First-principles data

| Compound | Symmetry | System | Functional | Result |
|---|---|---|---|---|
| IrNiCuAl3 | P4mm, No. 99 | - | r²SCAN | DOS within ~0.4 eV of EF 0.241 states/eV per atom |
| Ti3In | Fm-3m, No. 225 | neutral In-on-Ti antisite defect (InTi) (next to 4 In and 4 Ti), 32-atom supercell | GGA-PBEsol | DOS within ~0.4 eV of EF 1.344 states/eV per atom; spin polarisation of the electronic states near the Fermi level -9.31 %; maximum local spin moment 1.001 Bohr magnetons |
| MoVSe3Te | P3m1, No. 156 | substitutional Sb on the vanadium site (Sb_V), 1/4 substitution | r²SCAN+rVV10 | DOS within ~0.4 eV of EF 0.284 states/eV per atom; spin polarisation of the electronic states near the Fermi level 9.81 %; cell spin magnetic moment 3.644 Bohr magnetons; maximum local spin moment 1.360 Bohr magnetons |
| IrAl3 | P63/mmc, No. 194 | substitutional Pd on the Ir site (PdIr), with 12.5% palladium | r²SCAN | DOS within ~0.4 eV of EF 0.216 states/eV per atom |
| MgAg5Zn | P4/mmm | neutral Mg interstitial, 28-atom cell | GGA-PBEsol | DOS within ~0.4 eV of EF 0.298 states/eV per atom |
| SrY3In4 | P4/mmm, No. 123 | neutral Sr vacancy defect (VSr), 32-atom supercell | TM | DOS within ~0.4 eV of EF 0.622 states/eV per atom |
| ordered LaPt2Ga1.5Al0.5 | P-4m2, No. 115 | substitutional Ca on the La site (CaLa), 1/8 substitution | GGA-PBEsol | DOS within ~0.4 eV of EF 0.620 states/eV per atom |
| NbMo2ReS8 | Pmm2 | neutral Mo vacancy (site 1 of 2), 24-atom cell | r²SCAN | DOS within ~0.4 eV of EF 0.571 states/eV per atom |